Calculated properties

TaNbPd6 (space group P-6m2) was studied in LDA (VWN) (remark: doubtful: it includes the strain energy of another functional's geometry), where its ΔH_mix relative to NbPd3 (P63/mmc) and TaPd3 (P63/mmc) equals -0.724 meV/atom.